Simulation summary

| Compound | Space group | System | Method | Result |
|---|---|---|---|---|
| AgHg2InSe4 | Cm, #8 | electrons as charge carriers | HSE06 + SOC | thermoelectric power at 900 K and a carrier density of 1e+18 cm⁻³ -129 uV/K; thermoelectric power at 900 K and a carrier density of 1e+19 cm⁻³ -126 uV/K |
| AuSnTb | P63mc, #186 | electrons as charge carriers | hybrid DFT (HSE06) | thermoelectric power at 900 K and a carrier density of 1e+18 cm⁻³ -20 uV/K; thermoelectric power at 900 K and a carrier density of 1e+19 cm⁻³ -20 uV/K; thermoelectric power at 900 K and a carrier density of 1e+20 cm⁻³ -26 uV/K; thermoelectric power at 900 K and a carrier density of 1e+21 cm⁻³ -51 uV/K |